{"compound": "B3 AlP", "system": "F interstitial (F_i), in the q = -1 charge state", "method": "HSE06", "remark": "rough, as an atom is too loosely held to be harmonic", "k_stretch(F–Al) for the 2 nearest Al atoms [eV/Å²]": 0.0, "F–Al bond-stretching force constant k (3rd–4th closest Al atoms) [eV/Å²]": -1.5, "radial force constant of the shortest F–P pair [eV/Å²]": 3.4, "radial force constant k_r between F and each of the 2nd to 5th closest neighbouring P atoms [eV/Å²]": 2.5, "F–P stretching force constant for the 6th nearest P atom [eV/Å²]": 1.7}